formula; system; functional; result
Ta/N co-substituted tetragonal Hf0.5Zr0.5O2 of space group P42/nmc, with Ta on 12.5% of cation sites and N on 6.25% of anion sites; fully relaxed, single Hf14Zr14Ta4O60N4 SQS; r2SCAN+rVV10; "effective CN of Ta 5.4; mean bond distance of Ta to its bonded neighbours 2.007 Å; effective CN of Hf 6.6; mean bond distance of Hf to its bonded neighbours 2.135 Å; effective CN of Zr 6.6; mean bond distance of Zr to its bonded neighbours 2.150 Å"
monoclinic (P21/c) HfO2 with Ba on 3.12% of the cation sites and Ta on 6.25% of the cation sites; stress-free, one quasi-random Hf29Ta2BaO64 cell; r2SCAN+rVV10; "effective CN of Ta 6.7; mean bond distance of Ta to its bonded neighbours 2.046 Å; effective CN of Hf 6.7; mean bond distance of Hf to its bonded neighbours 2.127 Å; effective CN of Ba 6.7; mean bond distance of Ba to its bonded neighbours 2.470 Å"
Al/Ta co-doped orthorhombic Pbcn Hf0.5Zr0.5O2 with 6.25% Al and 6.25% Ta on the cation sites; in-plane cell vectors of the polar phase's (001) plane scaled by -2% biaxial strain, own orientation of lowest energy, one special quasi-random Hf14Zr14Al2Ta2O64 cell; r2SCAN+rVV10; "effective CN of Ta 5.8; mean bond distance of Ta to its bonded neighbours 1.980 Å; effective CN of O 2.9; mean bond distance of O to its bonded neighbours 2.064 Å"